Computed values

PET-MAD-S 1.6 (machine-learned potential) predicts that Sn$_{2}$Ge$_{3}$Se$_{5}$ in No. 71 (-1.5% biaxial strain in the (001) plane) has an energy relative to the unstrained cell of 3.738 meV/atom and a mean in-plane stress, positive in tension of -1.627 GPa.
MACE-MPA-0 (machine-learned potential) gives TiMoMn$_{4}$ in No. 216 (-0.8% biaxial strain in the (001) plane) an energy relative to the unstrained cell of 1.200 meV/atom and a mean in-plane stress, positive in tension of -1.926 GPa.
PBEsol predicts that InGaZnO$_{4}$ in No. 160 (+1.5% shear strain between [11-20] and [1-100]) has an energy relative to the unstrained cell of 0.414 meV/atom and a shear stress of 0.838 GPa.
PET-OMat-S (machine-learned potential) predicts that W2Mo2CrC5 in Amm2 (-1.5% biaxial strain in the (001) plane) has an energy relative to the unstrained cell of 12.02 meV/atom and a mean in-plane stress, positive in tension of -13.05 GPa.
SevenNet-l3i5 (machine-learned potential) predicts that Mn$_{5}$Fe$_{2}$Co$_{3}$ in No. 123 (-2% biaxial strain in the (100) plane) has an energy relative to the unstrained cell of -1.785 meV/atom and a mean in-plane stress, positive in tension of 0.945 GPa.
EAM (force field) gives TiPt$_{8}$ in No. 139 (-0.5% uniaxial strain along [001]) an energy relative to the unstrained cell of 0.127 meV/atom and a uniaxial stress, positive in tension of -0.561 GPa.
PET-MAD-S 1.6+D3(BJ) (machine-learned potential) predicts that cinnabar (HgS) in P3221 (+3% shear strain between [1-100] and [11-20]) has an energy relative to the unstrained cell of 0.957 meV/atom and a shear stress of 0.440 GPa.
r2SCAN gives TaNbAs$_{2}$ in No. 44 (+2.4% biaxial strain in the (001) plane, other dimensions held) an energy relative to the unstrained cell of 26.07 meV/atom and a mean in-plane stress, positive in tension of 9.613 GPa.
PET-OMAD-S (machine-learned potential) predicts that Nb$_{5}$B$_{6}$ in No. 65 (-0.8% biaxial strain in the (100) plane) has an energy relative to the unstrained cell of 2.169 meV/atom and a mean in-plane stress, positive in tension of -4.206 GPa.
MACE-MPA-0 (machine-learned potential) gives MnFe$_{4}$ in No. 12 (+3.6% biaxial strain in the (001) plane) an energy relative to the unstrained cell of 27.52 meV/atom and a mean in-plane stress, positive in tension of 10.28 GPa.
GFN1-xTB (tight binding) gives 2H-GaP (+1.5% shear strain between [1-100] and [0001]) an energy relative to the unstrained cell of 0.504 meV/atom and a shear stress of 0.484 GPa.
r2SCAN+SOC gives SnHg3S4 in P-43m (-1% biaxial strain in the (001) plane) an energy relative to the unstrained cell of 0.538 meV/atom and a mean in-plane stress, positive in tension of -0.314 GPa.